Simulation summary

the reaction Rh(C2H4)2(acac)* → Rh(C2H4)(acac)* + C2H4* on Rh(211) precovered with 5.6 CH3 per nm² (1.78 nm² cell, acac: acetylacetonate) was studied in harmonic transition-state theory on RPBE//rev-vdW-DF2 (remark: DFT didn't follow the whole path; may be too fast, as any rise to the separated fragments isn't counted; the reactant is unbound in this method, so this means little), where its log10 of the forward rate constant in s⁻¹ at 200 °C equals 8.4, its log10 of the forward rate constant in s⁻¹ at 300 °C equals 9.2 and its log10 of the forward rate constant in s⁻¹ at 400 °C equals 9.8.
Within harmonic transition-state theory on optB88-vdW//rev-vdW-DF2, CH₃OH* dissociation to CH₃O* + H* on CO/Ir(111) with 3.9 CO species/nm² (lateral cell area: 1.03 nm²) (remark: the same calculation in rev-vdW-DF2 missed its lab check on clean surfaces' barriers) is found to have a log10 of the forward rate constant in s⁻¹ at 200 °C of 6.2, a log10 of the forward rate constant in s⁻¹ at 300 °C of 7.3, a log10 of the forward rate constant in s⁻¹ at 400 °C of 8.1 and a log10 of the reverse rate constant in s⁻¹ at 300 °C, per site at unit coverages of 9.3.
Within harmonic transition-state theory on RPBE//rev-vdW-DF2, NH₃* → NH₂* + H* on ethylbenzene-precovered Mo(321) (1.2 molecules/nm²) (1.67 nm² cell, PhEt: ethylbenzene) is found to have a log10 of the forward rate constant in s⁻¹ at 200 °C of 5.1, a log10 of the forward rate constant in s⁻¹ at 300 °C of 6.2, a log10 of the forward rate constant in s⁻¹ at 400 °C of 7.1 and a log10 of the reverse rate constant in s⁻¹ at 300 °C, per site at unit coverages of -5.3.
Within harmonic transition-state theory on RPBE//rev-vdW-DF2, Al(CH₃)₃(a) → Al(CH₃)₂(a) + CH₃(a) on fluorine-precovered ruthenium (0001) at 11.8 F nm⁻² (lateral cell area: 1.02 nm²) (remark: it may split as it lands; no saddle, as the path falls straight to the products; may be too fast, as any rise to the separated fragments isn't counted; the reactant is unbound in this method, so this means little) is found to have a log10 of the forward rate constant in s⁻¹ at 200 °C of 13.0, a log10 of the forward rate constant in s⁻¹ at 300 °C of 13.1 and a log10 of the forward rate constant in s⁻¹ at 400 °C of 13.1.